Q: What does PBEsol ΔSCF on r2SCAN+rVV10 geometries give for a surface O atom (bonded to Si; accepting an H bond from N, accepting an H bond from O; level with the adsorbate-free surface's top heavy atom) beside reacted Zr(NEtMe)4 (turned into C12H34N4Zr (with H2 from the slab, on O)) on α-cristobalite SiO2(101) surface with 4.9 single silanol groups per nm² (areal coverage of 0.61 per square nanometer) (remark: its lab check passed, but had no case like this; other products may be lower)?
A: The O 1s core-electron binding energy (CEBE) from the adsorbate-free substrate's vacuum level on a scale anchored to one measured line is 535.15 eV and the O 1s binding energy shift relative to the substrate peak is -2.79 eV.